rev-vdW-DF2 run on reaction Ru(cod)(CO)3* + O* → Ru(cyclo[CCH2CH2CHCHCH2CH2CH])(CO)3* + OH* on Ru(0001) precovered with 7.5 O per nm², 1.59 nm² cell, cod: 1,5-cyclooctadiene (remark: this method missed its lab check on clean surfaces' barriers; the clean surface's cell may differ in width; the clean surface's value is doubtful) finished: energy of the transition state less that on the clean surface, both relative to the gas = 1.68 eV